Calculated properties

* baddeleyite (zirconia), Nb_{Zr}-F_{O} associate, charge 0, spin 1, on the O site with 3 Zr at a mean 2.09 Å, about C1 symmetry, nucleus: O with 3 Zr at 2.14 to 2.24 Å and 1 Nb at 2.18 Å, 2.18 Å from the atom with the most spin: HSE06 isotropic hyperfine parameter a for ¹⁷O 2.34 MHz, electron–nuclear dipolar coupling constant T for ¹⁷O (A∥ = A_iso + 2T) 1.53 MHz, oxygen-17 quadrupole coupling constant (QCC) -1.41 MHz, η_Q 0.38, atomic spin population (Voronoi partitioning) 0.057 electrons, s contribution to the site's PAW-sphere spin magnetisation -0.001 electrons
* α-cristobalite SiO₂(101) with single silanols (one OH per surface Si) at 4.9 per nm², reaction Fe(CO)5 → Fe(CO)4* + CO (neutral ligand's displacement), 1.63 nm² surface cell: transition-state theory on r²SCAN+rVV10 (remark: not checked against measurements) log10 of the rate in s⁻¹ per unoccupied site for gas-phase reactant at 1 Torr crossing the barrier at 100 °C -13.9, log10 of the rate in s⁻¹ per unoccupied site for gas-phase reactant at 1 Torr crossing the barrier at 200 °C -10.6, log10 of the rate in s⁻¹ per unoccupied site for gas-phase reactant at 1 Torr crossing the barrier at 300 °C -8.4, log10 of the rate in s⁻¹ per unoccupied site for gas-phase reactant at 1 Torr crossing the barrier at 400 °C -6.9, lg(k/s⁻¹), adsorbed state → TS, at 100 °C -8.4, lg(k/s⁻¹), adsorbed state → TS, at 200 °C -3.8
* diffusion of the Si vacancy along the (114)[1-10] symmetric tilt grain boundary in C11b MoSi2: PBEsol (remark: not checked against measurements) segregation energy relative to the same defect in bulk MoSi₂ (negative = favourable) -2.13 eV
* copper dialuminide in I4/mcm, unsupported 3.11-nm-thick nanosheet with (110) faces, made, [001] transport at 300 K, 29-atomic-layer slab with two Al-terminated surfaces, each cleaved 1.35 Å above the underlying Al layer, top side carrying an ordered O adlayer of 4.9 × 10¹⁴ atoms/cm²: RPBE on rescaled r²SCAN geometries (remark: not checked against measurements) ballistic conductance divided by width (G_b/W) 27.6 G₀/nm, Sharvin conductance per unit cross section G_Sh/A 0.674 ×10¹⁵ S/m², ballistic conductance per unit area normalised by its bulk value 0.597, conductivity ratio σ/σ_bulk assuming equal, constant relaxation times 0.426, ballistic conductance relative to the clean film along the same crystal direction 0.762
* fcc nickel, v_{Ni}-Pd_{Ni} associate, in the most stable geometry along its diffusion pathway: RPBE (remark: a rival form or path lies close; this method missed its lab check) P_min, lowest principal value of the elastic dipole tensor P_ij (P > 0 for expansion) -0.1 eV, middle principal value of the elastic dipole tensor P_ij (positive = expands the crystal) 1.7 eV, maximum eigenvalue of the elastic dipole tensor P_ij (positive = expansive) 2.2 eV
* Cu(111) surface, no adsorbates or surface termination groups, reaction WCl4* → WCl3* + Cl* (further dissociation; following WCl5 → WCl4* + Cl*; the grafted W is bonded to seven Cu of the surface), 0.88 nm² surface cell: r²SCAN+rVV10 ΔZPE‡ -0.01 eV, difference in zero-point energy between products and reactants (products minus reactants) -0.01 eV
* amorphous indium gallium zinc oxide with an atomic ratio of In:Ga:Zn = 5:1:6, Zn atom (bonded to 4 O; 2.04 Å from the defect) at an O vacancy (charge 0; the missing O was bonded to 2 In and 2 Zn; nearest metals In at 1.8 Å, In at 1.9 Å, Zn at 2.0 Å, Zn at 2.6 Å and Ga at 3.7 Å): r2SCAN (remark: such values missed their lab check; a learned potential made the glass) C_Q (e²qQ/h) of ⁶⁷Zn -23.6 MHz, asymmetry parameter η of the electric field gradient tensor 0.46
* monoclinic hafnium oxide, Nᵢ-Ta_{Hf} associate, charge +1, spin 1/2, about C1 symmetry, nucleus: O with 4 Hf at 2.13 to 2.29 Å, 2.79 Å from the atom with the most spin: HSE06 (remark: this charge is never the stable one) N_p↑ − N_p↓ in the atom's PAW sphere 0.009 electrons
* amorphous In₂O₃ (a-In₂O₃), O atom (neighbours In at 2.13 Å (which has 5 O), In at 2.15 Å (6 O), In at 2.25 Å (5 O), In at 2.35 Å (6 O); 2.44 Å from the defect) at an O vacancy holding one H (charge +1; as H on metal; the missing O was bonded to 4 In; nearest metals In at 2.3 Å, In at 2.4 Å, In at 2.5 Å, In at 2.6 Å and In at 3.5 Å): r2SCAN (remark: such values missed their lab check; a learned potential made the glass) C_Q (e²qQ/h) of ¹⁷O 2.57 MHz, asymmetry parameter η of the electric field gradient tensor 0.56
* Mo(As) Σ3 (112)/[11̄0] symmetric tilt grain boundary, bcc Mo host with As at the boundary, site of lowest segregation energy, one solute atom per 0.73 nm²: r2SCAN minimum As-Mo distance from the solute 2.67 Å, As solute charge from Bader analysis -0.85 e, As solute Voronoi volume 15.9 Å3
* zinc-blende cadmium telluride, Cr_{Cd}, net magnetization 4 μB (q = 0), 5 μB (q = -1): HSE06 (remark: the carrier changes its orbital on the way; such barriers missed their lab check, and real ones can be far lower) classical electron trapping barrier from configuration-coordinate potential energy curves, defect charge 0 before capture 0.00 eV, Marcus barrier for electron capture in charge state 0 0.00 eV, Marcus barrier height for hole trapping at the defect with charge -1 2.03 eV
* chlorinated α-Al2O3(0001), with 5.1 terminal Cl and 5.1 bridging OH per nm², reaction O-H* + ZrCl4 → O-ZrCl3* + HCl (first ligand exchange), 1.37 nm² cell: r²SCAN+rVV10 post-step minus pre-step surface dipole moment per cell (outward positive, any released gas excluded) 0.13 e Å
* SiO₂ on (112̄0)-oriented SiC (4H polytype), Si atom (bonded to 1 N at 1.76 Å, 1 O at 1.79 Å and 2 C at 1.80 to 1.82 Å; bonded to the added N; 0.9 Å into the 4H-SiC from the interface) at N on C's site with added H (charge +2; 0.5 Å into the 4H-SiC from the interface) in a stack: r²SCAN ΔSCF on HSE06 geometries (remark: atoms' shifts narrowly missed their lab check; one small model of the interface; the frozen core made Si's shifts 12% too large in test molecules) change in the same atom's Si 2p binding energy on introducing the defect 2.46 eV
* single Bi adatom at a square-microfacet (A-type) step on the Au(111) surface: transition-state theory on PBEsol with r²SCAN+rVV10's prefactor (remark: the same calculation in r2SCAN+rVV10 missed its lab check on barriers; only a scale, as the barrier is under 3 kT) Γ_hop per path on the terrace at 400 °C 1.5e+11 s⁻¹
* the reaction SiH3N(CH3)2* → SiH2N(CH3)2* + H* on Si-terminated C54-TiSi2(111) precovered with 3.7 N(CH3)2 per nm², 1.36 nm² cell: harmonic transition-state theory on optB88-vdW//rev-vdW-DF2 (remark: the same calculation in rev-vdW-DF2 missed its lab check on clean surfaces' barriers; the layer rearranges into a higher form than its reference, and a lower one may exist; any barrier to entering the layer is left out; may be too fast, as any rise to the separated fragments isn't counted) decadic logarithm of the reactive sticking coefficient at 300 °C in the absence of blocking by the layer -6.8
* aqueous oxidation of the Si-Sb bond of SiF3-SbH2 (a cluster model of antimony-doped silicon) by H2O2, explicit solvation by 3 extra waters, 1 molar etchant, oxidation in more than one elementary step: ωB97M-V/SMD//B3LYP-D4 (remark: this method missed its lab check; the change with temperature is unreliable) effective activation Gibbs energy at 80 °C (maximum rise above the lowest preceding minimum, reactants included) 70.7 kJ/mol, log10 of the Eyring rate constant per bond (s⁻¹) at 80 °C and 1 M etchant 2.4